DFT results

We ran DFT-r2SCAN on Au2FeRh in I-4m2, No. 119 (at 4 GPa) (remark: without LO-TO splitting) and found that its highest zone-center phonon is 193 cm⁻¹. We ran DFT-PBEsol on Al2In2N3Sb in Pm, No. 6 (+3% biaxial strain in the (100) plane, other dimensions held) (remark: without LO-TO splitting) and found that its highest zone-center phonon is 669 cm⁻¹.